At the HSE06 ΔSCF on r2SCAN+rVV10 geometries level, a Br atom (no bond to the surface; accepting 3 H bonds from N, accepting an H bond from O) of reacted HBr (split into Br (with no bond to the surface) and H (on N)) on amorphous Si$_{2}$N$_{2}$O surface bearing 1.7 NH$_{2}$, 3.4 OH and 3.4 NH nm⁻² (areal coverage of 0.85 per square nanometer) (remark: not checked against measurements; one small patch, and a learned potential made the glass; the surface is metastable, as it has a lower form; other products may be lower) shows a Br 3d5/2 core-level shift (CLS) from the line of Br bound to H in gas-phase HBr of -5.02 eV.

According to PBEsol ΔSCF on r2SCAN+rVV10 geometries, a Br atom (bonded to Si) of intact adsorbed SiBr4 on hydroxylated m-HfO$_{2}$($\bar{1}$11) slab with 2.3 singly coordinated and 2.3 bridge-bonded OH groups per nm² of surface (areal coverage of 0.76 per square nanometer) (remark: not checked against measurements; partly dissociated, with a bond stretched by over 18%; at best metastable, as a reacted form is lower) has a Br 3d5/2 core-level shift (CLS) from the line of Br bound to Si in gas-phase SiBr$_{4}$ of -2.66 eV.

According to r2SCAN ΔSCF on r2SCAN+rVV10 geometries, a Br atom (bonded to Al of the surface; accepting an H bond from F) of reacted HBr (split into Br (on Al) and H (on F)) on AlN(0001) surface with three F atoms per four surface Al atoms (areal coverage of 1.00 per square nanometer) (remark: not checked against measurements; the slab has an unscreened polarization field; other products may be lower) has a Br 3d5/2 core-level shift (CLS) from the line of Br bound to H in gas-phase HBr of -1.50 eV, an initial-state term of ΔE$_{B}$(Br 3d5/2) relative to Br attached to H in HBr gas of 0.60 eV and a Br 3d5/2 core-level shift minus its initial-state part, relative to Br bonded to H in gas-phase HBr of -2.10 eV.

According to HSE06 ΔSCF on r2SCAN+rVV10 geometries, a Br atom (in Br2Ti; bonded to Ti; accepting an H bond from O; one of 2 alike) of the adsorbed product of the step O-H* + O-TiBr3* → (O)2TiBr2* + HBr (earlier: TiBr4 binds at O-H and loses Br as HBr) on hydroxylated anatase TiO$_{2}$(001) slab with 4.7 terminally bound OH per nm² of surface (areal coverage of 0.78 per square nanometer) (remark: not checked against measurements; the real surface's full reconstruction is left out; the product may have lower forms) has a Br 3d5/2 core-level shift (CLS) from the line of Br bound to Ti in gas-phase TiBr$_{4}$ of -1.32 eV.